DFT results

We ran r2SCAN on ordered Ba0.5Sr0.5TeS3 (space group R3, No. 146) and found that its calculated band gap is 1.77 eV.